When hexagonal La(0001)/YTaO4(001) is calculated with r2SCAN+rVV10 (remark: this method failed a lab check: work of separation), the ideal work of separation is 1.45 J m-2.